Calculated properties

When Al3B5As8 in Cm is calculated with PET-MAD-S 1.6 (machine-learned potential), the modulus of rigidity (Hill average) is 57.58 GPa, the Hill-averaged Young's modulus is 142.0 GPa, the Poisson's ratio (Voigt–Reuss–Hill average) is 0.233, the empirical-model Hv is 8.694 GPa, the speed of sound (longitudinal, polycrystalline) is 6.138 km/s and the shear sound speed (polycrystalline) is 3.622 km/s.

We ran PET-MAD-S 1.6 (machine-learned potential) on Ti2Zn in I4/mmm (lattice parameters set to Hf2Zn values) and found that its modulus of rigidity (Hill average) is 34.12 GPa, its Hill-averaged Young's modulus is 85.04 GPa, its C11 is 99.26 GPa, its C12 is 29.05 GPa, its C13 is 48.15 GPa and its C33 is 60.49 GPa.

We ran PBE+D3(BJ) on SbScSe2Te in R3m and found that its modulus of rigidity (Hill average) is 26.30 GPa, its Hill-averaged Young's modulus is 64.87 GPa, its C11 is 85.73 GPa, its C12 is 24.07 GPa and its C13 is 22.58 GPa.

When 4H-Ge in P63/mmc is calculated with r2SCAN+rVV10, the modulus of rigidity (Hill average) is 54.41 GPa, the Hill-averaged Young's modulus is 129.9 GPa, the energy relative to the P43212 phase is -149.2 meV atom⁻¹, the Poisson's ratio (Voigt–Reuss–Hill average) is 0.193 and the empirical-model Hv is 8.215 GPa. In the lab, Ge (Fd-3m) shows a shear modulus of 54.5 GPa (isotropic aggregate from single-crystal elastic data), a Young's modulus of 128 GPa and a microindentation hardness of 7.644 GPa. In the lab, Ge (diamond cubic, Fd-3m) shows a Poisson's ratio of 0.278 (125 to 375 K).

When ordered PtCoGe0.5Si1.5 in Pm is calculated with SevenNet-0 (machine-learned potential), the modulus of rigidity (Hill average) is 42.79 GPa and the Hill-averaged Young's modulus is 118.0 GPa.

We ran DFT (LDA) on SiSe2 in P3221 and found that its modulus of rigidity (Hill average) is 11.94 GPa, its Hill-averaged Young's modulus is 31.88 GPa, its C11 is 43.20 GPa, its C12 is 29.13 GPa and its C13 is 11.56 GPa.

We ran PET-OMat-S (machine-learned potential) on Sr2ZrMnO6 in P4/mmm (remark: not the ground state) and found that its modulus of rigidity (Hill average) is 88.85 GPa, its Hill-averaged Young's modulus is 219.7 GPa, its C11 is 273.8 GPa, its C12 is 72.09 GPa, its C13 is 65.82 GPa and its C33 is 293.8 GPa.

We ran PET-OMat-S (machine-learned potential) on La2FeCoSi2 in P-4m2 and found that its modulus of rigidity (Hill average) is 49.37 GPa, its Hill-averaged Young's modulus is 120.2 GPa, its C11 is 181.2 GPa, its C12 is 49.24 GPa, its C13 is 28.42 GPa and its C33 is 97.49 GPa.